DFT results

Crystal; Space group; Theory; Calculated direct gap E_g^dir [eV]; Density ρ [g cm⁻³]; Decomposition energy (negative if stable) [meV/atom]
orthorhombic AsCl2F; Pnma; HSE06+D3; 5.44; 2.79; 25